chalcopyrite CuGaSe2 (I-42d), neutral Ga vacancy, 32-atom cell, from the pure elements by DFT (PBE) (remark: doubtful: it includes the strain energy of another functional's geometry) → formation enthalpy 1.78 eV
PtHfS4 (#10), sheet, 2 layers by r2SCAN+D3(BJ) (remark: doubtful: the cells may differ in a second way, such as a distortion that only some of them made, so their differences needn't come from the stated change) → E_vac − E_VBM 6.47 eV
ZrSiS (#129), neutral B in an interstitial position (B_{i}), 24-atom cell, from the pure elements by LAK (remark: doubtful: it includes the strain energy of another functional's geometry) → formation enthalpy 3.90 eV
ordered Ta0.25Nb0.75P (#25), neutral P vacancy (VP) (site 2 of 4), 32-atom cell by DFT (PBE) → mean outward displacement of first-shell atoms from the defect site 0.007 Å, maximum change in position of a host atom 0.058 Å
3R-WS2 (R3m) by PBE0@PBE → computed electronic band gap 2.00 eV; vs experimental value: optical gap 2.07 eV (3R)
L10 AuCu (P4/mmm), neutral Au vacancy, 32-atom cell, Au-rich by DFT (PBE) → formation enthalpy 1.01 eV
ordered Cd0.2Zn0.8Te (11-20) surface (#160), 6.5 Å film by DFT-LDA → E_vac − E_VBM 5.36 eV
Pd8PI (#81), Te on the P site (TeP), 1 in 4 by DFT (PBE) → cell length a 5.371 Å, c lattice constant 5.856 Å, average nearest-neighbor distance at the 8-coordinate dopant site 2.579 Å, change in average atomic volume 1.911 %
AlW3C2 (#194), Cr on the W site (CrW) (3-fold site), 16.7% Cr by WC → electronic density of states near the Fermi level (within about 0.4 eV) 0.670 states/eV per atom
CuAu-type In0.5Ga0.5P by DFT-LDA → G_H 42.70 GPa, Young's modulus E in the Hill approximation 108.6 GPa, mixing enthalpy with respect to F-43m InP and F-43m GaP 25.29 meV atom⁻¹, ν_H 0.272, longitudinal sound speed in the polycrystalline material 5.438 km/s, v_t (polycrystal) 3.044 km/s
ordered SrHf0.5Ti0.5O3 (#127) by DFT (PBEsol) → mean high-frequency relative permittivity 5.326
ordered W0.5Mo0.5O3 (#38), neutral H in an interstitial position (H_{i}), 32-atom cell by rev-vdW-DF2 (remark: doubtful) → total spin moment m_s of the cell 0.081 μ_B, maximum site-projected spin moment 0.012 μ_B